Formula & Space group & Method & ΔHf [eV/atom] \\
\hline
C16H15N3 & P-1 & r2SCAN+D4 & -0.01 \\
SiF4 (silicon(IV) fluoride) & #217 & DFT-r2SCAN & -3.38 \\